Simulation summary

## cubic RuAl (ruthenium aluminide) (space group Pm-3m, #221), Sc diffusion by exchange with a vacancy, at an Al lattice site with a paired Al vacancy, rich limits bounded by the pure elements or by spontaneously forming vacancies, no competing compounds included
optB86b-vdW on r2SCAN geometries results
remark: the same calculation in r2SCAN missed its lab check; a structure wasn't relaxed in its final electronic state; an upper bound; the vacancy wasn't relaxed in its final electronic state; diffusion in real samples may be far faster
activation energy of diffusion with equilibrium vacancies (Ru-rich): 5.43 eV
activation energy of diffusion with equilibrium vacancies (Al-rich): 6.69 eV

## the reaction SiH4* → SiH3* + H* on Si-terminated PtSi(011) (axes b < a < c) precovered with 6.3 Cl per nm², 1.58 nm² cell
optB88-vdW//rev-vdW-DF2 results
remark: not checked against measurements; the surface itself rearranges
reaction energy (each species adsorbed separately): -0.08 eV